Computed values

- La$_{8}$NiSn$_{2}$ [C2/m, No. 12]: r²SCAN volume 31.2 Å³ per atom
- Na$_{3}$BiV$_{2}$O$_{8}$ [P2$_{1}$/c, No. 14]: r²SCAN volume 14.0 Å³ per atom
- C$_{24}$H$_{22}$CuN$_{4}$O$_{4}$ [P$\bar{1}$, No. 2]: r2SCAN+rVV10 volume 9.2 Å³ per atom
- Ba6RhS2Br3 [C2/m]: r2SCAN+rVV10 volume 35.0 Å³ per atom
- Fr2PtS2 [Immm]: r2SCAN+rVV10 volume 29.7 Å³ per atom
- Cs$_{2}$AgCmI$_{6}$ [Fm$\bar{3}$m, No. 225]: r2SCAN+rVV10 volume 43.8 Å³ per atom
- Ag$_{5}$Au$_{4}$Ge [P4/mmm, No. 123]: r²SCAN volume 17.5 Å³ per atom
- Rb$_{2}$KMn$_{3}$Br$_{9}$ [R$\bar{3}$m, No. 166]: r2SCAN+U+rVV10 volume 30.3 Å³ per atom
- Ca$_{5}$Ni$_{17}$Ge$_{8}$ [Amm2, No. 38]: r²SCAN volume 14.8 Å³ per atom
- Sr3NiZn3 [C2/m]: r²SCAN volume 26.8 Å³ per atom
- La$_{2}$ScIn$_{2}$ [Immm, No. 71]: r²SCAN volume 31.6 Å³ per atom
- Li$_{2}$NiO$_{3}$ [C2/m, No. 12]: r2SCAN+U volume 7.9 Å³ per atom